Simulation summary

amorphous In-Ga-Zn oxide (In:Ga:Zn = 3:2:1), In atom (with a share of the trapped electrons; neighbours O at 2.10, 2.16 and 2.22 Å; nearest metal In at 2.90 Å; 1.87 Å from the defect) at an O vacancy (charge 0; the missing O was bonded to 3 In; nearest metals In at 1.9 Å, In at 1.9 Å, In at 2.5 Å, In at 3.0 Å and Ga at 3.4 Å)
functional: r2SCAN meta-GGA
remark: not checked against measurements; a learned potential made the glass; with the core hole its sign may differ
In 1s binding energy shift without final-state effects, relative to the In average in the defect-free film: 0.50 eV
ΔE_B(In 1s, initial state) with respect to the same site in the defect-free cell: 0.26 eV

In-Zn-O in the amorphous phase (In:Zn at. ratio 2:1), In atom (bonded to 6 O; 3.70 Å from the defect) at interstitial H (charge -1; as a hydroxyl; nearest metals Zn at 2.5 Å, Zn at 2.7 Å, In at 2.7 Å, In at 3.0 Å and In at 3.0 Å)
functional: r2SCAN meta-GGA
remark: not checked against measurements; a learned potential made the glass; the structure isn't a minimum in HSE06; it may ionize in a larger cell; metals trap two of the electrons, and in HSE06 such forms are almost never as stable as charge +1; includes a lasting rearrangement of the glass; without the cell's charged background, about 0.2 eV higher per unit of positive charge; with the core hole its sign may differ
In 1s binding energy shift without final-state effects, relative to the In average in the defect-free film: -0.18 eV
ΔE_B(In 1s, initial state) with respect to the same site in the defect-free cell: 0.01 eV

In-Zn-O in the amorphous phase (In:Zn at. ratio 1:2), In atom (bonded to 5 O; 3.57 Å from the defect) at an O vacancy holding one H (charge +1; as H on metal; the missing O was bonded to 2 In and 2 Zn; nearest metals Zn at 2.0 Å, In at 2.1 Å, Zn at 2.1 Å, In at 2.5 Å and Zn at 2.9 Å)
functional: r2SCAN meta-GGA
remark: not checked against measurements; a learned potential made the glass; without the cell's charged background, about 0.2 eV higher per unit of positive charge; with the core hole its sign may differ
In 1s binding energy shift without final-state effects, relative to the In average in the defect-free film: -0.22 eV
ΔE_B(In 1s, initial state) with respect to the same site in the defect-free cell: 0.01 eV

am-In₂O₃, In atom (neighbours O at 2.13, 2.16, 2.16, 2.21 and 2.22 Å; H at 1.89 Å; nearest metal In at 3.01 Å; 1.89 Å from the defect) at two interstitial H from a split H2 (charge 0; as one H on metal and a hydroxyl; the metals nearest to either H are In at 1.9 Å, In at 2.1 Å, In at 2.6 Å, In at 2.6 Å and In at 3.1 Å)
functional: r2SCAN meta-GGA
remark: not checked against measurements; a learned potential made the glass; includes a lasting rearrangement of the glass; with the core hole its sign may differ
In 1s binding energy shift without final-state effects, relative to the In average in the defect-free film: -0.22 eV
ΔE_B(In 1s, initial state) with respect to the same site in the defect-free cell: -0.35 eV

amorphous In-Zn oxide (In:Zn = 1:1), In atom (bonded to 6 O; 3.72 Å from the defect) at an O vacancy (charge 0; the missing O was bonded to 2 In and 2 Zn; nearest metals In at 1.7 Å, In at 2.0 Å, Zn at 2.1 Å, Zn at 2.5 Å and In at 3.6 Å)
functional: r2SCAN meta-GGA
remark: not checked against measurements; a learned potential made the glass; with the core hole its sign may differ
In 1s binding energy shift without final-state effects, relative to the In average in the defect-free film: -0.11 eV
ΔE_B(In 1s, initial state) with respect to the same site in the defect-free cell: 0.00 eV

In-Ga-O in the amorphous phase (In:Ga at. ratio 3:1), In atom (bonded to 6 O and 1 H; to 6 O without the defect; 2.32 Å from the defect) at interstitial H (charge -1; as H on metal; nearest metals In at 1.8 Å, In at 2.3 Å, Ga at 2.4 Å, Ga at 2.6 Å and Ga at 2.9 Å)
functional: r2SCAN meta-GGA
remark: not checked against measurements; a learned potential made the glass; it may ionize in a larger cell; usually not the lowest form at this charge; without the cell's charged background, about 0.2 eV higher per unit of positive charge; with the core hole its sign may differ
In 1s binding energy shift without final-state effects, relative to the In average in the defect-free film: 0.03 eV
ΔE_B(In 1s, initial state) with respect to the same site in the defect-free cell: 0.04 eV

non-crystalline In–Ga–Zn oxide with [In]:[Ga]:[Zn] = 4:1:1, In atom (bonded to 5 O; 3.99 Å from the defect) at an O vacancy (charge 0; the missing O was bonded to 4 In; nearest metals In at 2.0 Å, In at 2.1 Å, In at 2.5 Å, In at 2.7 Å and Ga at 3.4 Å)
functional: r2SCAN meta-GGA
remark: not checked against measurements; a learned potential made the glass; with the core hole its sign may differ
In 1s binding energy shift without final-state effects, relative to the In average in the defect-free film: 0.14 eV
ΔE_B(In 1s, initial state) with respect to the same site in the defect-free cell: 0.08 eV

In-Zn-O in the amorphous phase (In:Zn at. ratio 5:1), In atom (bonded to 5 O; 2.92 Å from the defect) at an O vacancy holding two H (charge 0; as two H on metals; the missing O was bonded to 3 In; nearest metals In at 1.8 Å, In at 2.2 Å, In at 2.3 Å, In at 3.1 Å and In at 3.3 Å)
functional: r2SCAN meta-GGA
remark: not checked against measurements; a learned potential made the glass; includes a lasting rearrangement of the glass; with the core hole its sign may differ
In 1s binding energy shift without final-state effects, relative to the In average in the defect-free film: 0.25 eV
ΔE_B(In 1s, initial state) with respect to the same site in the defect-free cell: 0.21 eV

non-crystalline In–Ga–Zn oxide with [In]:[Ga]:[Zn] = 2:3:1, In atom (bonded to 6 O; to 4 O without the defect; 2.61 Å from the defect) at interstitial H (charge +1; as a hydroxyl; nearest metals Ga at 2.5 Å, In at 2.6 Å, Zn at 2.7 Å, In at 2.8 Å and Ga at 2.8 Å)
functional: r2SCAN meta-GGA
remark: not checked against measurements; a learned potential made the glass; without the cell's charged background, about 0.2 eV higher per unit of positive charge; with the core hole its sign may differ
In 1s binding energy shift without final-state effects, relative to the In average in the defect-free film: 0.15 eV
ΔE_B(In 1s, initial state) with respect to the same site in the defect-free cell: 0.42 eV

In-Zn-O in the amorphous phase (In:Zn at. ratio 1:3), In atom (with a share of the trapped electrons; neighbours O at 2.21, 2.24 and 2.31 Å; nearest metal Zn at 2.84 Å; 2.73 Å from the defect) at interstitial H (charge -1; as a hydroxyl; nearest metals Zn at 2.3 Å, Zn at 2.4 Å, Zn at 2.4 Å, In at 2.7 Å and Zn at 2.8 Å)
functional: r2SCAN meta-GGA
remark: not checked against measurements; a learned potential made the glass; it may ionize in a larger cell; metals trap two of the electrons, and in HSE06 such forms are almost never as stable as charge +1; includes a lasting rearrangement of the glass; without the cell's charged background, about 0.2 eV higher per unit of positive charge; with the core hole its sign may differ
In 1s binding energy shift without final-state effects, relative to the In average in the defect-free film: 0.46 eV
ΔE_B(In 1s, initial state) with respect to the same site in the defect-free cell: 0.34 eV

amorphous In-Ga-Zn oxide (In:Ga:Zn = 2:1:3), In atom (bonded to 6 O; 2.60 Å from the defect) at interstitial H (charge -1; as a hydroxyl; nearest metals Zn at 2.4 Å, Ga at 2.4 Å, In at 2.6 Å, In at 2.8 Å and Zn at 3.0 Å)
functional: r2SCAN meta-GGA
remark: not checked against measurements; a learned potential made the glass; metals trap two of the electrons, and in HSE06 such forms are almost never as stable as charge +1; without the cell's charged background, about 0.2 eV higher per unit of positive charge; with the core hole its sign may differ
In 1s binding energy shift without final-state effects, relative to the In average in the defect-free film: 0.07 eV
ΔE_B(In 1s, initial state) with respect to the same site in the defect-free cell: 0.11 eV

non-crystalline In–Ga–Zn oxide with [In]:[Ga]:[Zn] = 1:4:1, In atom (neighbours O at 2.03, 2.06, 2.08, 2.11 and 2.36 Å; nearest metal Ga at 3.05 Å), defect-free, quenched sample 3
functional: r2SCAN meta-GGA
remark: not checked against measurements; a learned potential made the glass
In 1s binding energy shift without final-state effects, relative to the In average in the defect-free film: -0.44 eV